Zn2SnO4 (P4122) with 3.12% of the O sites occupied by H (1.5×10²¹ cm⁻³), periodic array of neutral dopants, site beside 3 Zn and 1 Sn, at the undoped r2SCAN lattice, site symmetry 1, no SOC | LAK on r²SCAN geometries (remark: not checked against measurements) | EF − EC (rigid-band approximation, undoped host at the same electron concentration) 1.361 eV | DOS at the Fermi level in the rigid-band approximation (undoped host, same electron density) 2.2e+21 per eV per cm³
non-crystalline Ga-Zn oxide of metal composition Ga:Zn = 1:2, O atom (neighbours Ga at 1.86 Å (which has 4 O), Ga at 1.91 Å (5 O), Zn at 1.94 Å (4 O)), quenched, defect-free, sample ID 6, 1 eV broadening applied, energy calibrant: measured ZnO peak | r²SCAN with a full core hole (remark: such values missed their lab check; a learned potential made the glass) | E_onset (O K-edge, σ = 0.25 Mb) 532.65 eV | centroid energy of the O K-edge absorption spectrum between 528 and 548 eV 538.66 eV | O K-edge XAS peak position (1st of 2 peaks) 534.9 eV | absorption peak position E_peak at the O K edge (peak 2 of 2) 537.0 eV
alpha-quartz silica (space group P3221), Cd substituting for Si, charge -1, spin 1/2, about C1 symmetry, nucleus: Si with 4 O at 1.57 to 1.64 Å, 4.13 Å from the atom with the most spin | r²SCAN on HSE06 geometries (remark: the isotropic part lacks core polarization) | ²⁹Si Fermi contact term 5.27 MHz | ²⁹Si anisotropic hyperfine parameter b (with A∥ = a + 2b) -0.42 MHz
bulk AlF3 (space group R-3c), etch reaction AlF3(s) + Htfac(g) → AlF2(tfac)(g) + HF(g) (tfac = trifluoroacetylacetonate) | HSE06-D3(BJ)//r²SCAN+rVV10 (remark: only r2SCAN+rVV10 has a lab check's verdict) | ΔE_overall per atom removed 2.10 eV
titanium-doped Hf0.75Zr0.25O2, monoclinic P21/c polymorph, 3.12% cation-site doping, zero pressure, one Hf23Zr8TiO64 SQS | hybrid DFT (HSE06) (remark: not checked against measurements) | theoretical energy gap (counting any defect levels) 4.70 eV
amorphous mixed oxide of indium, gallium and zinc in the atomic proportions 2:1:3, O atom (neighbours Ga at 1.86 Å (which has 4 O), Zn at 1.89 Å (4 O), Zn at 2.02 Å (4 O); 3.76 Å from the defect) at an O vacancy holding one H (charge -1; as H on metal; the missing O was bonded to 2 In and 1 Ga; nearest metals Ga at 2.0 Å, In at 2.4 Å, In at 2.4 Å, Zn at 3.1 Å and Ga at 3.1 Å) | LAK on r²SCAN geometries (remark: such values missed their lab check; a learned potential made the glass; it may ionize in a larger cell; metals trap two of the electrons, and in HSE06 such forms are almost never as stable as charge +1; includes a lasting rearrangement of the glass; the sign means little, as η is near 1) | C_Q (e²qQ/h) of ¹⁷O 2.75 MHz | asymmetry parameter η of the electric field gradient tensor 0.99
ordered Hf0.5Zr0.5O2 (space group Pc), Ga substituting for Hf complexed with W substituting for Hf, ordered alloy, lowest-energy configuration for each charge state | hybrid DFT (HSE06) (remark: not checked against measurements) | acceptor ionization energy (0/−1) 3.82 eV | pressure coefficient of the (0/-1) charge transition level with respect to the valence band edge 13 meV/GPa | linear pressure coefficient of E_CBM − ε(0/-1) -2 meV/GPa
silicon carbide (SiC) (space group P63mc), Na interstitial at a threading edge dislocation, 4H polytype, b = 1/3⟨11-20⟩, line direction [0001], slip plane (1-100), lowest-energy core found, defect spacing 10.1 Å along the line | DFT (r2SCAN) (remark: not checked against measurements) | +1/0 charge-state transition energy at the dislocation core, referenced to the bulk valence band edge 0.88 eV | 0/-1 charge-state transition energy at the dislocation core, referenced to the bulk valence band edge 1.04 eV